Simulation summary

1. Mg3Si2, slab model of the (100) surface, approximately 8 Å thick, with Li on the outermost Mg sites: hybrid DFT (HSE06) electronic density of states near the Fermi level (within about 0.2 eV) 0.257 states/eV per atom
2. monoclinic Ta7Se12 (C2/m), nanosheet, 1 ML: rVV10 electronic density of states near the Fermi level (within about 0.2 eV) 0.520 states/eV per atom
3. Al8Mo2Nb, slab model of the (100) surface, slab thickness of about 14 Å, indexed in the ordered cell, Al atoms nearest the surface replaced with Co: DFT-PBEsol electronic density of states near the Fermi level (within about 0.2 eV) 0.552 states/eV per atom, spin polarization P close to the Fermi level 2.63 %, max. atomic spin moment ms 0.950 μ_B
4. monoclinic Ag6Pd2Mg (C2/m), (001) surface, 18.0-Å-thick slab: r2SCAN-L (remark: doubtful) electronic density of states near the Fermi level (within about 0.2 eV) 0.258 states/eV per atom
5. AuBa3, slab model of the (11-20) surface, approximately 14 Å thick, with Cu on the outermost Au sites: BEEF-vdW electronic density of states near the Fermi level (within about 0.2 eV) 1.290 states/eV per atom
6. IrPdCuGa (F-43m), (110) surface, 10.6 Å film: DFT-PBEsol electronic density of states near the Fermi level (within about 0.2 eV) 0.572 states/eV per atom
7. tetragonal Ti2Ge (I4/mmm), (001) surface, 21.4-Å-thick slab: HISS electronic density of states near the Fermi level (within about 0.2 eV) 0.711 states/eV per atom
8. monoclinic Fe10Si (C2/m), (100) surface, 14.9-Å-thick slab: HSE12 electronic density of states near the Fermi level (within about 0.2 eV) 0.257 states/eV per atom, spin polarization P close to the Fermi level -8.64 %, max. atomic spin moment ms 3.313 μ_B